Computed values

Crystal & Space group & System & Functional & Remark & Result & expt. \\
\hline
Al4 Ga1 & - & (001)-oriented slab, t_film ≈ 12 Å, surface ∥ parent {311}_cubic & PBEsol & - & computed E_gap 0.0 eV & - \\
HgPSe3 & C2/c & sheet, 1 layer & r2SCAN+D3(BJ) & - & mean distance to the closest neighbouring atom 2.256 Å; vertical distance between the top and bottom atoms 4.254 Å; length of lattice vector a 6.485 Å; b lattice parameter 6.711 Å & - \\
Ga2 O7 P1 Sc1 & Cm, #8 & - & SevenNet-0 (machine-learned potential) & - & cell volume per atom 12 Å^3/atom & - \\
Sb1 Sc1 Se1 Te2 & R3m, #160 & - & HSEsol & - & computed Eg^dir 1.082 eV & - \\
MgZn7O8 & Pm & neutral O vacancy (site 2 of 8), 32-atom cell & HSE06@PBE & - & computed widest band gap in the vicinity of the Fermi level 2.424 eV; computed energy gap between occupied and unoccupied states 2.424 eV & - \\
Ge3 N8 Si3 & P-6, #174 & neutral vacant N site (next to 3 Ge), 28 atoms/cell & PBEsol & - & mean outward NN displacement Δr around the defect -0.115 Å; maximum displacement of a host atom from its unrelaxed position 0.115 Å & - \\
Pb2 S1 Se1 & R-3m, #166 & neutral S self-interstitial, pure-element reservoirs, 28-atom supercell & PBEsol & - & energy of formation 1.4 eV & - \\
Ba1 O6 Sn1 Sr1 Ti1 & Pmmm, #47 & - & rSCAN & - & computed E_gap 2.8 eV & - \\
(001)-oriented Pd1 Th1 surface & Pnma, #62 & 8.7 Å slab & PBEsol & - & work function 3.2 eV & - \\
(110)-oriented Ga1 Sn1 Te2 surface & P4/mmm, #123 & 12.2 Å slab & r2SCAN & - & surface energy σ 0.2 J/m² & - \\
Ga6P3SbAs2 & C2 & - & PET-OMAD-S (machine-learned potential) & - & cell volume per atom 22 Å^3/atom & - \\
Nb2 S1 Se7 W2 & P3m1, #156 & neutral vacant Nb site (site 1 of 2), pure-element reservoirs, 48-atom supercell & PBE & doubtful: it includes the strain energy of another functional's geometry & energy of formation 3.8 eV & - \\
As1 Co2 S2 Sb1 & P21, #4 & - & PET-OMat-S+D3(BJ) (machine-learned potential) & - & bulk modulus B 139 GPa & - \\
As1 La2 P3 Pd4 & Amm2, #38 & - & r2SCAN & - & cell volume per atom 18 Å^3/atom & - \\
C1 Ta1 & I4/mmm, #139 & neutral O interstitial defect, -1.6% biaxial (001) strain, 32-atom supercell, C-rich conditions & PBE & - & energy of formation 2.9 eV & - \\
In4AlSb5 & Cm & - & SevenNet-l3i5 (machine-learned potential) & - & bulk modulus B 38 GPa & - \\
Bi3 Sb1 Te6 & - & atomically thin sheet & PBE & doubtful: it includes the strain energy of another functional's geometry & ΔEf -0.2 eV atom⁻¹ & - \\
CuSe & P4/nmm & sheet, 2 layers & r2SCAN+D3(BJ) & - & electronic DOS in a window of about ±0.2 eV centered on the Fermi energy 0.721 states/eV per atom & - \\
Hf1 O8 Ti2 Zr1 & Pmm2, #25 & neutral antisite Hf on the Ti sublattice (site 2 of 2), 24 atoms/cell & PBE & - & mean outward NN displacement Δr around the defect 0.087 Å; maximum displacement of a host atom from its unrelaxed position 0.141 Å & - \\
(001)-oriented Zr surface & Fm-3m, #225 & 9.1 Å slab & LDA & - & computed E_gap 0.0 eV & bulk Zr (phase not stated): band gap = 0 eV (a metal, no gap) \\
D03 Fe3Ga & Fm-3m, #225 & - & PBEsol & - & ΔEf -0.1 eV atom⁻¹ & - \\
3C-SiC & F-43m & (110) surface, 15.5 Å film, hydrogen-capped & r2SCAN & - & computed E_gap 2.1 eV & bulk SiC (3C, F-43m): band gap = 2.2 eV (bulk) \\
(010)-oriented O3 Ti1 Zn1 surface & Pna21, #33 & 5.1 Å slab & r2SCAN & - & EA 3.4 eV & - \\
(010)-oriented Nb1 Se3 Ta1 surface & P21/m, #11 & 6.9 Å slab & PBE & - & work function 4.8 eV & - \\
(010)-oriented As3 Ga4 Sb1 surface & Cm, #8 & 6.1 Å slab & PBEsol & - & EA 4.5 eV & - \\
In1 Pb1 & R-3m, #166 & - & RPBE & - & electronic DOS in a window of about ±0.2 eV centered on the Fermi energy 0.458 states/eV per atom; average Fermi velocity 11.88 10⁵ m/s & - \\
Hf4 Se10 Zr1 & C2/m, #12 & - & PBE+D3(BJ) & - & cell volume per atom 24 Å^3/atom & - \\
Pt1 S2 & P-3m1, #164 & atomically thin sheet, 4-layer & PBE+D3(BJ) & - & EA 4.9 eV & - \\
Al2 O3 & - & (0001)-oriented slab, t ≈ 11 Å, outermost Al atoms replaced with Sc & PBE & - & computed E_gap 1.8 eV & - \\
HfZr7N8 & C2/m & neutral Zr vacancy (site 4 of 4), 32-atom cell, from the pure elements & r2SCAN & doubtful & energy of formation 2.3 eV & - \\
WMoSe4 & Cm & - & r2SCAN+D3(BJ) & - & length of lattice vector a 13.15 Å; b lattice parameter 3.304 Å; unit-cell edge length c 5.724 Å; density ρ 8.036 g/cm³; mean distance to the closest neighbouring atom 2.526 Å; Mo–neighbour distance averaged over the 6 closest atoms 2.529 Å & - \\
S1 Se1 W1 & R3m, #160 & atomically thin sheet, number of layers: 1 & PBE+D3(BJ) & - & hole conductivity effective mass (directional harmonic mean) 0.470 mₑ & - \\